First-principles data

Q: What does HSE06 give for orthorhombic Nb2KRbO6 [Amm2, No. 38] (2 + 2 superlattice)?
A: The mean distance from Rb to its 12 nearest neighbours is 2.884 Å.